First-principles data

HSE predicts that a vacant In site in cubic diindium trioxide (charge +1, spin 1, on the In site with 6 O at a mean 2.19 Å, about C1 symmetry, nucleus: In with 6 O at 2.13 to 2.20 Å, 2.17 Å from the atom with the most spin) (remark: a lower, rearranged state exists; the state is in doubt) has a quadrupole coupling eQVzz/h of ¹¹⁵In of -117 MHz, a field-gradient asymmetry η of 0.42, a net spin on the atom (in its Voronoi cell) of -0.004 electrons, a net s spin on the atom (in its PAW sphere) of -0.005 electrons, a net p spin on the atom (in its PAW sphere) of -0.006 electrons and a net d spin on the atom (in its PAW sphere) of 0.003 electrons.